* Y0.5La0.5ScO3/Ag0.5K0.5TaO3 interface (substrate: Ag0.5K0.5TaO3(001)): a dielectric-dependent hybrid+SOC barrier height for holes going from the first layer to the second layer -0.311 eV, calculated energy gap of the first layer 6.346 eV, calculated energy gap of the second layer 3.584 eV
* β-AlGaO3/β-Al1.25In0.25Ga0.5O3 interface (substrate: β-Al1.25In0.25Ga0.5O3(001)): a dielectric-dependent hybrid+SOC (remark: this method failed a lab check: barrier for holes) barrier height for holes going from the first layer to the second layer 0.077 eV
* KTa0.5Nb0.5O3/BaTiO3 on La0.5Bi0.5ScO3(001): a dielectric-dependent hybrid+SOC barrier height for holes going from the first layer to the second layer -0.188 eV, calculated energy gap of the first layer 3.199 eV, calculated energy gap of the second layer 3.119 eV
* SrSn0.5Zr0.5O3/SrZrO3 interface (substrate: PbSnO3(001)): a dielectric-dependent hybrid+SOC barrier height for holes going from the first layer to the second layer -0.144 eV, calculated energy gap of the first layer 6.728 eV, calculated energy gap of the second layer 5.913 eV
* PbTiO3/K0.5Na0.5NbO3 on KNbO3(001): a dielectric-dependent hybrid+SOC barrier height for holes going from the first layer to the second layer 0.998 eV, calculated energy gap of the first layer 2.359 eV, calculated energy gap of the second layer 2.953 eV
* MgS/GaAs interface (substrate: Hg0.3125Mg0.6875S(110)): HSE06+SOC barrier height for holes going from the first layer to the second layer -2.617 eV, calculated energy gap of the first layer 4.364 eV, calculated energy gap of the second layer 1.055 eV
* KNbO3/PbTiO3 on KNbO3(001): a dielectric-dependent hybrid+SOC barrier height for holes going from the first layer to the second layer -1.000 eV, calculated energy gap of the first layer 2.889 eV, calculated energy gap of the second layer 2.359 eV
* Sr0.5Pb0.5TiO3/BiAl0.25Sc0.75O3 on BiAl0.25Sc0.75O3(001): a dielectric-dependent hybrid+SOC barrier height for holes going from the first layer to the second layer 0.230 eV, calculated energy gap of the first layer 2.606 eV, calculated energy gap of the second layer 3.303 eV
* Al0.1875Ga0.8125N/In0.0625Al0.3125Ga0.625N on GaN(0001): HSE06+SOC (remark: this method failed a lab check: barrier for holes) barrier height for holes going from the first layer to the second layer -0.078 eV
* Ga0.5Al0.5N/AlN interface (substrate: Ga0.5Al0.5N(0001)): HSE06+SOC (remark: this method failed a lab check: barrier for holes) barrier height for holes going from the first layer to the second layer 0.263 eV
* Ge/ZnS0.375Se0.3125Te0.3125 interface (substrate: GaAs(110)): HSE06+SOC barrier height for holes going from the first layer to the second layer 1.209 eV, calculated energy gap of the first layer 0.711 eV, calculated energy gap of the second layer 2.063 eV
* Ge/ZnTe0.5625S0.4375 interface (substrate: Ge(110)): HSE06+SOC barrier height for holes going from the first layer to the second layer 0.940 eV, calculated energy gap of the first layer 0.716 eV, calculated energy gap of the second layer 2.045 eV